Simulation summary

gas-phase reaction [BH2Et]2 → 2 BH2Et by a collision-limit estimate on ωB97M(2)//PBE0-D3(BJ) (remark: not checked against measurements) => log10 of an upper bound on the high-pressure rate constant in s⁻¹ at 200 °C 5.3, log10 of an upper bound on the high-pressure rate constant in s⁻¹ at 300 °C 7.9, log10 of an upper bound on the high-pressure rate constant in s⁻¹ at 400 °C 9.7
gas-phase reaction Mo(OiPr)5 → Mo(OiPr)4 + OiPr by a collision-limit estimate on ωB97M-V//PBE0-D3(BJ) (remark: not checked against measurements; a ground state's spin is unsure) => log10 of an upper bound on the high-pressure rate constant in s⁻¹ at 200 °C -12.5, log10 of an upper bound on the high-pressure rate constant in s⁻¹ at 300 °C -6.7, log10 of an upper bound on the high-pressure rate constant in s⁻¹ at 400 °C -2.7
the gas-phase reaction WCl5(CO) → WCl5 + CO by a collision-limit estimate on CCSD(T)//PBE0-D3(BJ) (remark: not checked against measurements; spin-orbit coupling is treated only roughly; at the collision or kT/h limit) => log10 of an upper bound on the high-pressure rate constant in s⁻¹ at 200 °C 13.0, log10 of an upper bound on the high-pressure rate constant in s⁻¹ at 300 °C 13.1, log10 of an upper bound on the high-pressure rate constant in s⁻¹ at 400 °C 13.1
the gas-phase reaction BCl2(NMe2) → BCl(NMe2) + Cl by a collision-limit estimate on CCSD(T)//PBE0-D3(BJ) (remark: not checked against measurements) => log10 of an upper bound on the high-pressure rate constant in s⁻¹ at 200 °C -37.1, log10 of an upper bound on the high-pressure rate constant in s⁻¹ at 300 °C -27.6, log10 of an upper bound on the high-pressure rate constant in s⁻¹ at 400 °C -20.9
gas-phase reaction Ti(NMe2)(OMe)3 → Ti(OMe)3 + NMe2 by a collision-limit estimate on ωB97M-V//PBE0-D3(BJ) (remark: not checked against measurements; unsure, as CCSD(T) disagrees) => log10 of an upper bound on the high-pressure rate constant in s⁻¹ at 200 °C -9.3, log10 of an upper bound on the high-pressure rate constant in s⁻¹ at 300 °C -3.9, log10 of an upper bound on the high-pressure rate constant in s⁻¹ at 400 °C -0.2
gas-phase reaction Zr(MeCp)H3 → Zr(MeCp)H2 + H by a collision-limit estimate on PBE0-D3(BJ) (remark: not checked against measurements) => log10 of an upper bound on the high-pressure rate constant in s⁻¹ at 200 °C -15.4, log10 of an upper bound on the high-pressure rate constant in s⁻¹ at 300 °C -9.7, log10 of an upper bound on the high-pressure rate constant in s⁻¹ at 400 °C -5.7
gas-phase reaction SnHCl3 → SnHCl2 + Cl by a collision-limit estimate on CCSD(T)//PBE0-D3(BJ) (remark: not checked against measurements) => log10 of an upper bound on the high-pressure rate constant in s⁻¹ at 200 °C -22.6, log10 of an upper bound on the high-pressure rate constant in s⁻¹ at 300 °C -15.7, log10 of an upper bound on the high-pressure rate constant in s⁻¹ at 400 °C -10.8
the gas-phase reaction MgCp(NiPr2) → MgCp + NiPr2 by a collision-limit estimate on r2SCAN-D4//PBE0-D3(BJ) (remark: not checked against measurements) => log10 of an upper bound on the high-pressure rate constant in s⁻¹ at 200 °C -11.5, log10 of an upper bound on the high-pressure rate constant in s⁻¹ at 300 °C -6.2, log10 of an upper bound on the high-pressure rate constant in s⁻¹ at 400 °C -2.5
gas-phase reaction [InMe2(SMe)]2 → 2 InMe2(SMe) by a collision-limit estimate on CCSD(T)//PBE0-D3(BJ) (remark: not checked against measurements) => log10 of an upper bound on the high-pressure rate constant in s⁻¹ at 200 °C 2.7, log10 of an upper bound on the high-pressure rate constant in s⁻¹ at 300 °C 5.7, log10 of an upper bound on the high-pressure rate constant in s⁻¹ at 400 °C 7.7
gas-phase reaction Ru(CO)3(tBu-dad) → Ru(CO)3 + tBu-dad, tBu-dad: 1,4-di-tert-butyl-1,4-diazabutadiene by a collision-limit estimate on ωB97M-V//PBE0-D3(BJ) (remark: not checked against measurements; unsure, as CCSD(T) disagrees) => log10 of an upper bound on the high-pressure rate constant in s⁻¹ at 200 °C -4.7, log10 of an upper bound on the high-pressure rate constant in s⁻¹ at 300 °C -0.2, log10 of an upper bound on the high-pressure rate constant in s⁻¹ at 400 °C 3.0
gas-phase reaction MnCp(CO)2(PEt3) → MnCp(CO)2 + PEt3 by a collision-limit estimate on CCSD(T)//PBE0-D3(BJ) (remark: not checked against measurements; a ground state's spin is unsure) => log10 of an upper bound on the high-pressure rate constant in s⁻¹ at 200 °C -5.7, log10 of an upper bound on the high-pressure rate constant in s⁻¹ at 300 °C -0.9, log10 of an upper bound on the high-pressure rate constant in s⁻¹ at 400 °C 2.4
the gas-phase reaction Sn(NH2)2 → Sn(NH2) + NH2 by a collision-limit estimate on CCSD(T)//PBE0-D3(BJ) (remark: not checked against measurements) => log10 of an upper bound on the high-pressure rate constant in s⁻¹ at 200 °C -17.0, log10 of an upper bound on the high-pressure rate constant in s⁻¹ at 300 °C -11.0, log10 of an upper bound on the high-pressure rate constant in s⁻¹ at 400 °C -6.9